crystal	symmetry	functional	result
In$_8$Ni$_6$Mg	R$\bar{3}$	r2SCAN	resistivity times mean free path along worst axis 18.5 ×10⁻¹⁶ Ω m²
Sc5Cu2Te	I4/mcm	r2SCAN	resistivity times mean free path along worst axis 99.8 ×10⁻¹⁶ Ω m²
La3Ni8Al	R3m	r2SCAN	resistivity times mean free path along worst axis 38.4 ×10⁻¹⁶ Ω m²
La2RuIr3Ge4	P-4m2	r2SCAN	resistivity times mean free path along worst axis 69.5 ×10⁻¹⁶ Ω m²
Ni$_2$Y$_3$Ge$_7$	Cmmm	r2SCAN	resistivity times mean free path along worst axis 36.5 ×10⁻¹⁶ Ω m²
Y6GeAs5	C2/m	r2SCAN	resistivity times mean free path along worst axis 35.7 ×10⁻¹⁶ Ω m²
Rh$_4$La$_2$Ge$_3$	Cmce	r2SCAN	resistivity times mean free path along worst axis 39.2 ×10⁻¹⁶ Ω m²
VMnNiPt	Pmmm	r2SCAN	resistivity times mean free path along worst axis 17.1 ×10⁻¹⁶ Ω m²; spin polarisation of current -39 %
Ag$_2$TeSe$_2$	C2/m	r2SCAN+rVV10	resistivity times mean free path along worst axis 71.5 ×10⁻¹⁶ Ω m²
Al$_2$Au$_2$Pd	Cmc2$_1$	r2SCAN	resistivity times mean free path along worst axis 19.3 ×10⁻¹⁶ Ω m²
Sc$_4$SbAs$_2$Se	P2/m	r2SCAN	resistivity times mean free path along worst axis 25.2 ×10⁻¹⁶ Ω m²
Zr$_8$CO$_3$	C2/m	r2SCAN	resistivity times mean free path along worst axis 30.3 ×10⁻¹⁶ Ω m²
TbFe6Ge6	Cmcm	r2SCAN	resistivity times mean free path along worst axis 39.9 ×10⁻¹⁶ Ω m²
V3Mo2Fe	P4/mmm	r2SCAN	resistivity times mean free path along worst axis 31.3 ×10⁻¹⁶ Ω m²
InAu$_4$Pd$_5$	P4/mmm	r2SCAN	resistivity times mean free path along worst axis 20.1 ×10⁻¹⁶ Ω m²
AlCuHf$_2$	Amm2	r2SCAN	resistivity times mean free path along worst axis 19.8 ×10⁻¹⁶ Ω m²
Al$_5$MoTi$_6$	Cmmm	r2SCAN	resistivity times mean free path along worst axis 31.1 ×10⁻¹⁶ Ω m²; spin polarisation of current 20 %
Sr6Au5	Immm	r2SCAN	resistivity times mean free path along worst axis 25.4 ×10⁻¹⁶ Ω m²
Al$_5$CoTa	P4/mmm	r2SCAN	resistivity times mean free path along worst axis 22.7 ×10⁻¹⁶ Ω m²
GaPtHf	P$\bar{6}$2c	r2SCAN	resistivity times mean free path along worst axis 86.3 ×10⁻¹⁶ Ω m²
Pd$_2$MgSb	P6$_3$/mmc	r2SCAN	resistivity times mean free path along worst axis 20.8 ×10⁻¹⁶ Ω m²
Sn$_2$ZnCuBa	I$\bar{4}$m2	r2SCAN	resistivity times mean free path along worst axis 21.5 ×10⁻¹⁶ Ω m²
Pt$_4$Rh$_4$V	I4/mmm	r2SCAN	resistivity times mean free path along worst axis 8.88 ×10⁻¹⁶ Ω m²
In$_5$Ni$_2$Ti	I4/mmm	r2SCAN	resistivity times mean free path along worst axis 52.1 ×10⁻¹⁶ Ω m²